DFT results

When the (0 1 0) surface plane of Y₄SnTe₄ (yttrium tin telluride) (C2/m, #12) (4.3 Å thick film) is calculated with SCAN+rVV10, the E_vac − E_VBM is 4.62 eV. We ran DFT (PBEsol) on F substituting for Cl in a sheet of CdClI (1 in 12) and found that its E_vac − E_VBM is 6.34 eV. We ran HSE12s on the (112̄0) surface plane of Na₂Li₂SrP₂ (sodium lithium strontium phosphide) (R3̄m, #166) (6.6 Å thick film) and found that its E_vac − E_VBM is 3.79 eV. When the (0 1 0) surface plane of Mn₂ZrWO₈ (manganese zirconium tungsten oxide) (Cmmm, #65) (10.5 Å thick film) is calculated with r2SCAN+rVV10 (remark: not the ground state), the E_vac − E_VBM is 6.16 eV. When the (0001) surface plane of yttrium fluoride (YF₃) (P3̄c1, #165) (3.5 Å thick film) is calculated with HSE06 hybrid DFT, the E_vac − E_VBM is 10.03 eV. When the (112̄0) surface plane of As₄Ga₂In₃Sb (R3m, #160) (8.5 Å thick film) is calculated with r2SCAN+rVV10, the E_vac − E_VBM is 5.11 eV. We ran r2SCAN meta-GGA on the (010) surface of Ag2Zn2TeO6 (C2/m) (9.2 Å film) and found that its E_vac − E_VBM is 5.35 eV. We ran v2-sregTM on the (010) surface of AuGaSe2 (Pna21) (12.8 Å film) and found that its E_vac − E_VBM is 5.73 eV. We ran r2SCAN+rVV10 on the (0 1 0) surface plane of anticotunnite lithium oxide (9.3 Å thick film) and found that its E_vac − E_VBM is 4.10 eV. When the (110) surface of SbPS4 (C2221) (5.4 Å film) is calculated with DFT (PBEsol), the E_vac − E_VBM is 5.81 eV. We ran DFT (PBEsol) on the (1 0 0) surface plane of ZrSnO₄ (zirconium tin oxide) (I4̄m2, #119) (9.9 Å thick film) and found that its E_vac − E_VBM is 6.55 eV. When the (0 0 1) surface plane of lead dioxide (PbO₂) (Pnma, #62) (8.5 Å thick film) is calculated with BEEF-vdW (remark: doubtful: the cells may differ in a second way, such as a distortion that only some of them made, so their differences needn't come from the stated change), the E_vac − E_VBM is 8.23 eV.